Relaxed structures from a DFT study of Al substituting for Ti at the Σ5 (210)[001] symmetric tilt grain boundary in rock-salt TiN

They can include metastable forms and reference structures, such as a clean host or a free molecule. Learned potentials proposed many of the starting structures, and made any amorphous part.

A periodic cell (AlN104Ti103), relaxed in r2SCAN with the first 24 atoms held:
208
Lattice="8.4644 0 0 0 9.4634 0 0 0 26.5286" pbc="T T T"
Ti 2.116 4.108 1.014
Ti 6.348 4.108 1.014
N 0 4.194 0.982
N 4.232 4.194 0.982
Ti 0 8.84 1.014
Ti 4.232 8.84 1.014
N 2.116 8.925 0.982
N 6.348 8.925 0.982
N 2.116 2.374 1.881
N 6.348 2.374 1.881
N 0 7.105 1.881
N 4.232 7.105 1.881
N 0 2.374 24.647
N 4.232 2.374 24.647
N 2.116 7.105 24.647
N 6.348 7.105 24.647
Ti 0 4.108 25.515
Ti 4.232 4.108 25.515
N 2.116 4.194 25.547
N 6.348 4.194 25.547
Ti 2.116 8.84 25.515
Ti 6.348 8.84 25.515
N 0 8.925 25.547
N 4.232 8.925 25.547
Ti 0 2.42 2.048
Ti 4.232 2.42 2.048
Ti 2.116 7.151 2.046
Ti 6.348 7.152 2.048
N -0.001 0.472 2.809
N 4.232 0.472 2.809
Ti 2.115 0.567 2.771
Ti 6.347 0.567 2.772
N 2.116 5.205 2.813
N 6.348 5.204 2.809
Ti 0.001 5.297 2.772
Ti 4.229 5.297 2.772
N -0.001 3.324 3.79
Ti 2.116 3.346 3.821
N 4.231 3.324 3.79
Ti 6.348 3.346 3.822
Ti -0.001 8.074 3.821
N 2.115 8.058 3.79
Ti 4.231 8.074 3.821
N 6.347 8.056 3.789
Ti 0 1.384 4.748
N 2.115 1.423 4.73
Ti 4.23 1.384 4.748
N 6.347 1.424 4.732
Ti 2.115 6.117 4.748
Ti 6.347 6.115 4.745
N 4.231 6.158 4.736
N 8.463 6.157 4.736
Ti 4.231 4.245 5.669
Ti 8.463 4.245 5.668
N 2.115 4.26 5.725
N 6.348 4.26 5.722
N -0.001 8.993 5.723
Ti 2.115 8.977 5.688
N 4.231 8.993 5.723
Ti 6.346 8.971 5.666
Ti 2.115 2.358 6.638
N 4.23 2.365 6.635
Ti 6.347 2.365 6.638
N 8.463 2.365 6.635
Ti 0 7.103 6.643
N 2.114 7.094 6.635
Ti 4.229 7.103 6.642
N 6.346 7.096 6.636
N 6.346 0.469 7.55
Ti 0 0.49 7.607
N 2.114 0.467 7.556
Ti 4.228 0.49 7.607
Ti 2.114 5.22 7.613
N 4.231 5.201 7.551
Ti 6.347 5.221 7.602
N 8.461 5.201 7.551
Ti 0.013 3.34 8.525
N 2.114 3.301 8.549
Ti 4.215 3.34 8.525
N 6.346 3.307 8.533
N 0.003 8.039 8.544
N 4.225 8.039 8.544
Ti 2.114 8.07 8.517
Ti 6.346 8.081 8.532
Ti 2.113 1.379 9.446
Ti 6.346 1.389 9.45
N 4.232 1.407 9.482
N 8.461 1.407 9.482
N 2.114 6.139 9.486
Ti 4.23 6.111 9.453
N 6.346 6.14 9.479
Ti 8.461 6.112 9.453
Ti 2.114 4.172 10.517
Ti 6.345 4.17 10.484
N 0.004 4.255 10.461
N 4.223 4.255 10.461
Ti 4.244 8.903 10.493
Ti 8.448 8.903 10.493
N 6.345 8.992 10.475
N 2.114 9.019 10.564
Ti 4.249 2.315 11.219
Ti 8.443 2.315 11.219
Ti 2.113 7.048 11.217
Ti 6.346 7.037 11.222
N 2.113 2.334 11.389
N 6.345 2.357 11.39
N 4.229 7.089 11.386
N 8.462 7.089 11.386
Ti 6.345 0.626 12.244
N 0.04 0.558 12.276
N 4.186 0.558 12.276
Al 2.113 0.655 12.272
N 2.113 5.274 12.284
N 6.345 5.269 12.282
Ti 4.229 5.353 12.251
Ti 8.461 5.352 12.251
N 6.345 0.535 14.229
N 2.113 0.554 14.177
N 4.231 5.268 14.246
N 8.46 5.268 14.246
Ti 4.254 0.624 14.271
Ti 8.436 0.624 14.271
Ti 2.113 5.355 14.279
Ti 6.345 5.353 14.277
N 4.229 2.357 15.139
N 8.462 2.357 15.139
N 2.114 7.093 15.129
N 6.346 7.091 15.142
Ti 2.114 2.301 15.297
Ti 6.346 2.314 15.308
Ti 4.231 7.043 15.303
Ti 8.46 7.042 15.303
Ti 4.232 4.166 16.031
Ti 8.461 4.165 16.031
Ti 2.114 8.895 16.014
Ti 6.346 8.901 16.037
N 2.114 4.254 16.063
N 6.346 4.259 16.07
N 0.002 8.994 16.058
N 4.225 8.994 16.058
N 2.114 1.404 17.037
N 6.346 1.407 17.047
N 4.23 6.139 17.044
N 8.463 6.139 17.044
Ti 0.003 1.389 17.076
Ti 4.225 1.389 17.076
Ti 2.114 6.125 17.077
Ti 6.346 6.12 17.08
Ti 2.114 3.343 18.003
N 4.231 3.307 17.989
Ti 6.346 3.343 18.008
N 8.462 3.307 17.989
N 2.114 8.039 17.983
N 6.346 8.038 17.992
Ti 4.23 8.081 17.998
Ti 8.463 8.081 17.998
Ti 2.114 0.485 18.915
Ti 6.347 0.486 18.924
Ti 0 5.218 18.922
Ti 4.229 5.218 18.922
N 4.23 0.472 18.977
N 8.462 0.472 18.977
N 2.114 5.203 18.975
N 6.346 5.203 18.979
Ti -0.001 2.366 19.89
N 2.115 2.366 19.891
Ti 4.23 2.366 19.89
N 6.347 2.366 19.893
Ti 2.115 7.099 19.89
N 4.231 7.099 19.89
Ti 6.347 7.098 19.892
N 8.463 7.099 19.89
N -0.001 4.261 20.806
N 4.231 4.261 20.806
N 2.115 8.993 20.804
N 6.347 8.993 20.806
Ti 2.115 4.247 20.861
Ti 6.347 4.247 20.862
Ti 4.231 8.978 20.862
Ti 8.463 8.978 20.862
Ti 2.115 1.388 21.777
N 4.231 1.426 21.796
Ti 6.347 1.389 21.778
N 8.463 1.426 21.796
Ti 0 6.12 21.78
Ti 4.23 6.119 21.78
N 2.115 6.159 21.794
N 6.347 6.159 21.795
N 2.115 3.326 22.739
Ti 4.232 3.344 22.706
N 6.347 3.326 22.74
Ti 8.463 3.344 22.706
N -0.001 8.058 22.74
Ti 2.116 8.076 22.706
N 4.231 8.058 22.74
Ti 6.348 8.077 22.705
N 2.116 0.473 23.719
N 6.348 0.473 23.72
N 0 5.204 23.72
N 4.232 5.204 23.72
Ti -0.001 0.565 23.756
Ti 4.231 0.565 23.756
Ti 2.115 5.297 23.755
Ti 6.347 5.297 23.755
Ti 2.116 2.421 24.48
Ti 6.348 2.421 24.481
Ti 0 7.153 24.48
Ti 4.232 7.153 24.48

A periodic cell (AlN104Ti103), relaxed in r2SCAN with the first 24 atoms held:
208
Lattice="8.4644 0 0 0 9.4634 0 0 0 26.5286" pbc="T T T"
Ti 2.116 4.108 1.014
Ti 6.348 4.108 1.014
N 0 4.194 0.982
N 4.232 4.194 0.982
Ti 0 8.84 1.014
Ti 4.232 8.84 1.014
N 2.116 8.925 0.982
N 6.348 8.925 0.982
N 2.116 2.374 1.881
N 6.348 2.374 1.881
N 0 7.105 1.881
N 4.232 7.105 1.881
N 0 2.374 24.647
N 4.232 2.374 24.647
N 2.116 7.105 24.647
N 6.348 7.105 24.647
Ti 0 4.108 25.515
Ti 4.232 4.108 25.515
N 2.116 4.194 25.547
N 6.348 4.194 25.547
Ti 2.116 8.84 25.515
Ti 6.348 8.84 25.515
N 0 8.925 25.547
N 4.232 8.925 25.547
Ti 0 2.42 2.048
Ti 4.232 2.421 2.046
Ti 2.117 7.15 2.042
Ti 6.347 7.15 2.042
N 0 0.473 2.808
N 4.232 0.472 2.806
Ti 2.116 0.561 2.766
Ti 6.347 0.561 2.767
N 2.116 5.202 2.807
N 6.348 5.202 2.807
Ti -0.001 5.297 2.772
Ti 4.232 5.297 2.775
N -0.001 3.326 3.786
Ti 2.117 3.344 3.821
N 4.232 3.325 3.788
Ti 6.346 3.345 3.82
Ti -0.001 8.077 3.823
N 2.116 8.055 3.787
Ti 4.232 8.074 3.819
N 6.347 8.056 3.787
Ti 0 1.392 4.747
N 2.116 1.425 4.73
Ti 4.231 1.382 4.742
N 6.348 1.425 4.73
Ti 2.117 6.118 4.738
Ti 6.346 6.118 4.737
N -0.001 6.158 4.732
N 4.232 6.157 4.731
Ti 4.231 4.243 5.668
Ti 8.463 4.245 5.666
N 2.115 4.263 5.721
N 6.349 4.262 5.721
N 0 8.983 5.711
Ti 2.116 8.979 5.671
N 4.232 8.99 5.715
Ti 6.347 8.979 5.671
N -0.001 2.362 6.64
Ti 2.109 2.367 6.637
N 4.231 2.364 6.628
Ti 6.354 2.367 6.638
N 2.116 7.096 6.637
Ti 4.232 7.098 6.625
N 6.346 7.096 6.637
Ti 8.463 7.082 6.65
N 2.11 0.466 7.543
N 6.351 0.466 7.543
N 4.231 5.204 7.547
Ti -0.001 0.467 7.577
Ti 4.231 0.489 7.596
Ti 2.106 5.218 7.604
Ti 6.357 5.218 7.604
N 8.463 5.198 7.555
N 2.118 3.308 8.531
Ti 4.231 3.341 8.519
N 6.345 3.308 8.532
Ti 8.463 3.347 8.505
N 4.231 8.039 8.533
N 8.463 8.048 8.543
Ti 2.115 8.077 8.535
Ti 6.347 8.078 8.534
Ti 2.125 1.381 9.423
Ti 6.337 1.381 9.423
Ti 4.23 6.114 9.449
Ti 8.463 6.137 9.448
N 4.231 1.409 9.48
N 8.463 1.417 9.483
N 2.108 6.138 9.484
N 6.354 6.138 9.484
Ti 2.155 4.176 10.484
Ti 6.307 4.174 10.483
N 8.463 4.161 10.528
N 4.231 4.26 10.459
Ti 4.231 8.904 10.493
Ti 8.463 8.898 10.497
N 2.115 8.997 10.466
N 6.346 8.997 10.466
Ti 4.231 2.327 11.214
Al 8.463 2.296 11.189
Ti 2.111 7.045 11.227
Ti 6.35 7.045 11.226
N 2.062 2.361 11.338
N 6.399 2.36 11.338
N 4.231 7.096 11.386
N 8.463 7.103 11.408
Ti 2.139 0.642 12.236
Ti 6.322 0.642 12.236
N 8.463 0.684 12.245
Ti 8.463 5.356 12.249
N 4.23 0.569 12.278
N 2.115 5.268 12.282
N 6.346 5.269 12.282
Ti 4.231 5.361 12.258
N 2.108 0.533 14.233
N 6.353 0.533 14.233
N 4.231 5.268 14.248
N 8.463 5.264 14.24
Ti 4.231 0.622 14.276
Ti 8.463 0.636 14.258
Ti 2.116 5.352 14.28
Ti 6.346 5.352 14.28
N 4.231 2.356 15.147
N 8.463 2.353 15.139
N 2.115 7.088 15.145
N 6.347 7.088 15.145
Ti 2.118 2.307 15.309
Ti 6.343 2.307 15.309
Ti 4.231 7.042 15.31
Ti 8.463 7.044 15.305
Ti -0.001 4.166 16.031
Ti 4.231 4.166 16.036
Ti 2.114 8.898 16.034
Ti 6.349 8.898 16.034
N 2.115 4.255 16.07
N 6.347 4.255 16.07
N 4.231 8.988 16.07
N 8.463 8.991 16.063
N 2.115 1.403 17.048
N 6.348 1.403 17.048
N -0.001 6.135 17.047
N 4.231 6.136 17.049
Ti 4.231 1.385 17.081
Ti 8.463 1.384 17.079
Ti 2.115 6.119 17.083
Ti 6.348 6.119 17.083
N -0.001 3.304 17.991
Ti 2.114 3.341 18.01
N 4.231 3.303 17.993
Ti 6.349 3.341 18.01
N 2.115 8.036 17.991
N 6.348 8.036 17.991
Ti -0.001 8.074 18.008
Ti 4.231 8.073 18.01
Ti 2.115 0.484 18.924
Ti 6.348 0.484 18.924
Ti -0.001 5.215 18.925
Ti 4.231 5.215 18.927
N 4.231 0.469 18.981
N 8.463 0.469 18.98
N 2.115 5.201 18.981
N 6.347 5.201 18.981
Ti -0.001 2.364 19.895
N 2.115 2.364 19.895
Ti 4.232 2.364 19.896
N 6.348 2.365 19.895
N -0.001 7.096 19.895
Ti 2.115 7.097 19.894
N 4.232 7.096 19.895
Ti 6.348 7.097 19.894
N 0 4.259 20.809
N 4.232 4.26 20.809
N 2.116 8.991 20.809
N 6.348 8.991 20.809
Ti 2.116 4.245 20.864
Ti 6.348 4.245 20.864
Ti -0.001 8.976 20.865
Ti 4.232 8.976 20.866
N -0.001 1.425 21.798
Ti 2.115 1.387 21.78
N 4.232 1.425 21.798
Ti 6.348 1.387 21.78
Ti 0 6.119 21.781
Ti 4.232 6.119 21.781
N 2.115 6.157 21.797
N 6.348 6.157 21.797
Ti 0 3.343 22.708
N 2.116 3.325 22.742
Ti 4.232 3.343 22.708
N 6.348 3.325 22.742
N -0.001 8.057 22.741
Ti 2.116 8.075 22.708
N 4.232 8.057 22.742
Ti 6.348 8.075 22.708
N 2.116 0.472 23.721
N 6.348 0.472 23.721
N 0 5.204 23.721
N 4.232 5.204 23.721
Ti -0.001 0.564 23.757
Ti 4.231 0.565 23.756
Ti 2.115 5.296 23.757
Ti 6.348 5.296 23.757
Ti 2.116 2.42 24.482
Ti 6.348 2.42 24.482
Ti 0 7.152 24.482
Ti 4.232 7.153 24.482

A periodic cell (AlN104Ti103), relaxed in r2SCAN with the first 24 atoms held:
208
Lattice="8.4644 0 0 0 9.4634 0 0 0 26.5286" pbc="T T T"
Ti 2.116 4.108 1.014
Ti 6.348 4.108 1.014
N 0 4.194 0.982
N 4.232 4.194 0.982
Ti 0 8.84 1.014
Ti 4.232 8.84 1.014
N 2.116 8.925 0.982
N 6.348 8.925 0.982
N 2.116 2.374 1.881
N 6.348 2.374 1.881
N 0 7.105 1.881
N 4.232 7.105 1.881
N 0 2.374 24.647
N 4.232 2.374 24.647
N 2.116 7.105 24.647
N 6.348 7.105 24.647
Ti 0 4.108 25.515
Ti 4.232 4.108 25.515
N 2.116 4.194 25.547
N 6.348 4.194 25.547
Ti 2.116 8.84 25.515
Ti 6.348 8.84 25.515
N 0 8.925 25.547
N 4.232 8.925 25.547
Ti 4.233 2.42 2.046
Ti 8.463 2.42 2.046
Ti 2.115 7.152 2.047
Ti 6.348 7.152 2.046
N 4.231 0.473 2.81
N 8.463 0.473 2.81
Ti 2.114 0.565 2.769
Ti 6.347 0.565 2.769
N 2.115 5.204 2.807
N 6.347 5.204 2.808
Ti 4.23 5.298 2.77
Ti 8.463 5.298 2.77
Ti 2.115 3.344 3.824
N 4.23 3.325 3.788
Ti 6.346 3.343 3.819
N 8.462 3.325 3.788
N 2.114 8.056 3.789
Ti 4.231 8.075 3.819
N 6.346 8.056 3.787
Ti 8.462 8.075 3.819
N 2.114 1.423 4.727
N 6.346 1.424 4.73
Ti 2.114 6.116 4.748
Ti 6.346 6.116 4.748
N 4.229 6.156 4.73
N 8.462 6.156 4.731
Ti 4.229 1.386 4.751
Ti 8.462 1.386 4.751
Ti 4.228 4.245 5.668
Ti 8.462 4.245 5.668
N 2.113 4.257 5.725
N 6.345 4.259 5.721
Ti 2.113 8.977 5.676
N 4.23 8.99 5.721
Ti 6.345 8.975 5.662
N 8.461 8.99 5.721
N 0 2.364 6.634
Ti 2.112 2.359 6.628
N 4.224 2.364 6.634
Ti 6.344 2.37 6.639
Ti 0.001 7.095 6.634
N 2.112 7.094 6.638
Ti 4.224 7.095 6.634
N 6.344 7.096 6.634
N 2.111 0.473 7.543
N 6.343 0.468 7.546
N 4.229 5.203 7.547
N 8.458 5.203 7.547
Ti 4.229 0.484 7.603
Ti 8.459 0.484 7.602
Ti 2.111 5.212 7.599
Ti 6.344 5.218 7.6
Ti -0.001 3.341 8.511
Ti 4.223 3.342 8.511
N 6.343 3.309 8.537
N 4.224 8.037 8.538
N 8.463 8.036 8.538
Ti 2.112 8.08 8.53
Ti 6.343 8.071 8.525
N 2.111 3.337 8.595
Ti 2.11 1.377 9.436
Ti 6.343 1.386 9.444
Ti 4.234 6.117 9.446
Ti 8.451 6.117 9.447
N 4.23 1.403 9.474
N 8.456 1.403 9.474
N 2.111 6.096 9.5
N 6.343 6.132 9.482
Al 2.11 4.184 10.546
Ti 6.343 4.169 10.482
N 0.07 4.256 10.458
N 4.15 4.256 10.458
Ti 0.007 8.894 10.497
Ti 4.214 8.894 10.497
N 2.11 8.994 10.467
N 6.342 8.989 10.457
Ti 4.265 2.307 11.209
Ti 8.42 2.307 11.21
Ti 2.11 7.033 11.224
Ti 6.342 7.042 11.223
N 2.11 2.388 11.325
N 6.342 2.367 11.374
N 4.226 7.089 11.391
N 8.458 7.089 11.391
Ti 6.342 0.621 12.245
Ti 2.11 0.652 12.241
N 2.11 5.236 12.243
N 0.004 0.559 12.277
N 4.215 0.56 12.277
N 6.342 5.252 12.273
Ti 4.249 5.354 12.253
Ti 8.434 5.354 12.253
N 2.11 0.549 14.238
N 6.342 0.537 14.242
N -0.001 5.274 14.239
N 4.22 5.274 14.239
Ti 4.223 0.626 14.275
Ti 8.46 0.626 14.275
Ti 2.11 5.343 14.264
Ti 6.342 5.357 14.279
N 4.226 2.36 15.144
N 8.458 2.36 15.144
N 2.11 7.087 15.133
N 6.342 7.092 15.146
Ti 2.11 2.315 15.309
Ti 6.342 2.312 15.306
Ti 4.224 7.046 15.306
Ti 8.461 7.046 15.306
Ti 4.229 4.172 16.029
Ti 8.457 4.172 16.029
Ti 2.111 8.9 16.029
Ti 6.343 8.902 16.032
N 2.11 4.263 16.067
N 6.343 4.261 16.07
N 4.226 8.993 16.069
N 8.459 8.993 16.069
N 2.111 1.408 17.048
N 6.343 1.408 17.047
N 4.227 6.14 17.046
N 8.46 6.14 17.046
Ti 4.227 1.391 17.081
Ti 8.459 1.391 17.081
Ti 2.111 6.12 17.076
Ti 6.343 6.124 17.083
Ti 2.111 3.348 18.007
N 4.228 3.309 17.991
Ti 6.344 3.346 18.007
N 8.459 3.309 17.991
N 2.111 8.04 17.989
N 6.344 8.041 17.991
Ti 4.227 8.078 18.008
Ti 8.46 8.077 18.008
Ti 2.112 0.489 18.924
Ti 6.344 0.488 18.924
Ti 4.227 5.22 18.924
Ti 8.461 5.22 18.924
N 4.227 0.473 18.98
N 8.46 0.473 18.98
N 2.111 5.206 18.979
N 6.343 5.205 18.98
N 2.112 2.369 19.893
Ti 4.228 2.368 19.896
N 6.344 2.369 19.893
Ti 8.461 2.368 19.896
Ti 2.112 7.1 19.894
N 4.228 7.1 19.894
Ti 6.344 7.1 19.895
N 8.461 7.1 19.894
N 4.229 4.263 20.808
N 8.462 4.263 20.808
N 2.113 8.994 20.808
N 6.346 8.995 20.809
Ti 2.113 4.248 20.864
Ti 6.345 4.249 20.863
Ti 4.229 8.979 20.864
Ti 8.461 8.98 20.864
Ti 2.113 1.39 21.779
N 4.23 1.427 21.798
Ti 6.346 1.39 21.779
N 8.462 1.427 21.798
Ti 4.23 6.122 21.779
Ti 8.461 6.122 21.779
N 2.113 6.159 21.797
N 6.346 6.159 21.798
N 2.114 3.327 22.741
Ti 4.23 3.345 22.708
N 6.346 3.327 22.741
Ti 8.463 3.345 22.708
Ti 2.114 8.076 22.708
N 4.23 8.059 22.741
Ti 6.346 8.076 22.708
N 8.462 8.059 22.741
N 2.115 0.474 23.721
N 6.347 0.474 23.721
N 4.231 5.205 23.72
N 8.463 5.205 23.72
Ti 4.23 0.565 23.757
Ti 8.463 0.565 23.757
Ti 2.114 5.296 23.757
Ti 6.347 5.296 23.757
Ti 2.115 2.421 24.481
Ti 6.348 2.421 24.482
Ti -0.001 7.153 24.481
Ti 4.231 7.153 24.481

A slab (AlN104Ti103), relaxed in r2SCAN with the first 24 atoms held:
208
Lattice="8.4644 0 0 0 9.4634 0 0 0 37.59" pbc="T T F"
N 0.002 2.404 16.917
N 4.234 2.404 16.917
N 2.118 7.136 16.917
N 6.35 7.136 16.917
Ti 0.002 4.137 17.78
Ti 4.234 4.137 17.78
N 2.118 4.226 17.819
N 6.35 4.226 17.819
Ti 2.118 8.869 17.78
Ti 6.35 8.869 17.78
N 0.002 8.958 17.819
N 4.234 8.958 17.819
Ti 2.118 4.101 19.817
Ti 6.35 4.101 19.817
N 0.002 4.18 19.779
N 4.234 4.18 19.779
Ti 0.002 8.833 19.817
Ti 4.234 8.833 19.817
N 2.118 8.911 19.779
N 6.35 8.911 19.779
N 2.118 2.36 20.672
N 6.35 2.36 20.672
N 0.002 7.091 20.672
N 4.234 7.091 20.672
N 2.118 0.585 6.495
N 6.35 0.585 6.495
N 0.002 5.316 6.495
N 4.234 5.316 6.495
Ti 0.001 0.619 6.675
Ti 4.233 0.619 6.675
Ti 2.117 5.35 6.675
Ti 6.349 5.35 6.675
N 0.001 2.354 7.43
N 4.233 2.354 7.43
N 2.117 7.085 7.43
N 6.349 7.085 7.43
Ti 2.117 2.286 7.565
Ti 6.349 2.286 7.565
Ti 0.001 7.018 7.565
Ti 4.233 7.018 7.565
Ti 0.001 4.174 8.28
Ti 4.233 4.174 8.28
N 2.117 4.29 8.342
N 6.349 4.29 8.342
Ti 2.117 8.906 8.28
Ti 6.349 8.906 8.28
N 0.001 9.021 8.341
N 4.233 9.021 8.341
N 2.117 1.427 9.331
N 6.349 1.427 9.331
N 0.001 6.159 9.331
N 4.233 6.159 9.331
Ti 0.001 1.434 9.386
Ti 4.233 1.434 9.386
Ti 2.117 6.165 9.386
Ti 6.349 6.165 9.386
Ti 2.117 3.395 10.249
Ti 6.349 3.395 10.249
Ti 0.001 8.127 10.249
Ti 4.233 8.127 10.249
N 0.001 3.341 10.268
N 4.233 3.341 10.268
N 2.117 8.072 10.268
N 6.349 8.072 10.268
Ti 2.117 0.504 11.206
Ti 6.349 0.505 11.206
Ti 0.001 5.236 11.206
Ti 4.233 5.236 11.206
N 0.001 0.5 11.26
N 4.233 0.5 11.26
N 2.117 5.232 11.26
N 6.349 5.232 11.26
Ti 0.001 2.393 12.173
N 2.117 2.397 12.163
Ti 4.233 2.393 12.173
N 6.349 2.397 12.163
N 0.001 7.128 12.163
Ti 2.117 7.125 12.173
N 4.233 7.128 12.163
Ti 6.349 7.125 12.173
N 0.001 4.291 13.082
Ti 2.117 4.28 13.138
N 4.234 4.291 13.082
Ti 6.35 4.28 13.138
Ti 0.001 9.012 13.138
N 2.117 9.023 13.082
Ti 4.234 9.012 13.138
N 6.349 9.023 13.082
Ti 2.117 1.412 14.069
Ti 6.349 1.412 14.069
N 0.001 1.458 14.07
N 4.233 1.458 14.07
Ti 0.001 6.144 14.069
Ti 4.233 6.144 14.069
N 2.117 6.19 14.07
N 6.349 6.19 14.07
Ti 0.001 3.374 14.971
N 2.118 3.355 15.014
Ti 4.233 3.374 14.971
N 6.35 3.355 15.014
N 0.001 8.086 15.014
Ti 2.117 8.106 14.971
N 4.234 8.086 15.014
Ti 6.349 8.106 14.971
N 2.117 0.5 15.995
N 6.349 0.5 15.995
Ti 0.002 0.594 16.032
Ti 4.234 0.594 16.032
N 0.001 5.232 15.995
N 4.233 5.232 15.995
Ti 2.118 5.326 16.032
Ti 6.35 5.326 16.032
Ti 2.118 2.451 16.755
Ti 6.35 2.451 16.755
Ti 0.001 7.183 16.755
Ti 4.234 7.183 16.755
Ti 0.003 2.411 20.836
Ti 4.232 2.411 20.837
Ti 2.118 7.146 20.841
Ti 6.35 7.141 20.834
N 0.001 0.458 21.598
N 4.235 0.458 21.598
Ti 2.118 0.554 21.573
Ti 6.351 0.553 21.559
N 2.118 5.19 21.596
N 6.35 5.188 21.596
Ti 0 5.289 21.565
Ti 4.237 5.289 21.565
N 0.003 3.312 22.577
Ti 2.118 3.325 22.623
N 4.234 3.312 22.577
Ti 6.351 3.326 22.621
N 2.118 8.043 22.581
N 6.351 8.041 22.576
Ti 0.003 8.062 22.623
Ti 4.234 8.062 22.622
Ti 0.002 1.368 23.523
N 2.118 1.409 23.525
Ti 4.235 1.368 23.524
N 6.351 1.412 23.521
N 0 6.144 23.523
Ti 2.119 6.099 23.533
N 4.236 6.144 23.523
Ti 6.35 6.099 23.519
Ti 0.008 4.23 24.455
N 2.119 4.247 24.512
Ti 4.23 4.231 24.455
N 6.351 4.248 24.508
N 0.007 8.977 24.511
Ti 2.119 8.965 24.459
N 4.231 8.977 24.511
Ti 6.351 8.973 24.457
Ti 6.351 2.35 25.417
N 0 2.352 25.422
Ti 2.119 2.356 25.39
N 4.238 2.352 25.422
Ti 0.002 7.074 25.417
N 2.119 7.087 25.424
Ti 4.236 7.074 25.416
N 6.351 7.086 25.427
N 6.351 0.456 26.329
N 0.007 5.185 26.332
N 4.231 5.185 26.332
N 2.119 0.491 26.411
Ti 4.266 0.458 26.374
Ti 8.436 0.46 26.373
Ti 2.118 5.213 26.383
Ti 6.352 5.194 26.384
N 2.119 3.233 27.341
N 6.351 3.29 27.324
Ti 0 3.352 27.335
Ti 4.239 3.353 27.334
N 0.001 8.023 27.317
Ti 2.12 8.043 27.335
N 4.237 8.024 27.317
Ti 6.351 8.082 27.343
N 0.064 1.387 28.244
Al 2.12 1.398 28.176
N 4.175 1.387 28.245
Ti 6.352 1.382 28.204
Ti 0.008 6.117 28.205
Ti 4.231 6.119 28.204
N 2.119 6.102 28.262
N 6.352 6.115 28.258
N -0.001 4.246 29.248
N 4.24 4.246 29.248
N 2.12 9.038 29.193
N 6.352 8.98 29.237
Ti 6.353 4.128 29.308
Ti 2.119 4.159 29.312
Ti 0.004 8.862 29.301
Ti 4.236 8.863 29.302
Ti 4.255 2.239 30.009
Ti 8.45 2.24 30.008
N 2.12 2.259 30.025
Ti 2.12 6.981 30.028
Ti 6.352 6.981 30.023
N 6.352 2.309 30.151
N 0.007 7.045 30.16
N 4.232 7.045 30.16
Ti 2.119 0.568 30.88
Ti 6.353 0.573 30.908
Ti 0.001 5.31 30.914
Ti 4.239 5.31 30.913
N 0.018 0.55 31.087
N 4.224 0.551 31.086
N 2.12 5.259 31.09
N 6.352 5.274 31.093
